Simulation summary

bare Ru(0001), reaction HfCl4 → HfCl3* + Cl* at a full inhibitor layer of pivalic acid (bound by tBuCOOH → C5H9O2* + ½ H2; 3.8 per nm²), 1.57 nm² cell
functional: r²SCAN+rVV10
reacting Hf-Cl distance at the transition state: 4.27 Å
reacting Hf-Ru distance at the transition state: 2.81 Å
reacting Cl-Ru distance at the transition state: 2.41 Å

bare NiSi(010), in the setting Pnma, whose b is the shortest axis, reaction HfCl4 → HfCl3* + Cl* at a full inhibitor layer of (dimethylamino)trimethylsilane (bound by SiMe3(NMe2) → SiC5H14N* + ½ H2; 0.9 per nm²), 1.13 nm² cell
functional: r²SCAN+rVV10
remark: the slab has a lower form
reacting Hf-Cl distance at the transition state: 2.79 Å
reacting Hf-Si distance at the transition state: 2.67 Å
reacting Cl-Si distance at the transition state: 2.51 Å

bare W(110), reaction HfCl4 → HfCl3* + Cl* at a full inhibitor layer of trimethoxy(propyl)silane (bound by Si(nPr)(OMe)3 → SiC5H13O2* + CH2O* + ½ H2; 2.0 per nm²), less one molecule per cell,, 1.48 nm² cell
functional: r²SCAN+rVV10
remark: the reference layer relaxed to a lower form
reacting Hf-Cl distance at the transition state: 3.45 Å
reacting Cl-W distance at the transition state: 2.51 Å

bare Cu(111), reaction HfCl4 → HfCl3* + Cl* at a full inhibitor layer of pyrrole (bound by pyrrole → C4H4N* + ½ H2; 4.0 per nm²), less one molecule per cell,, 1.48 nm² cell
functional: r²SCAN+rVV10
remark: an unconfirmed saddle; the inhibitors move aside, over an unknown barrier
reacting Hf-Cl distance at the transition state: 3.11 Å
reacting Hf-Cu distance at the transition state: 3.02 Å
reacting Cl-Cu distance at the transition state: 2.78 Å